Simulation summary

crystal	symmetry	experiment	functional	remark	result
scheelite-type BaMoO4	I4_1/a, no. 88	-	revPBE+D3	the highest of several in any direction	LO(Γ) frequency 886 1/cm
zinc-blende BeSe	F-43m	a = 5.139 Å (sphalerite, 298 K)	DFT-PBE	-	a-axis length 5.178 Å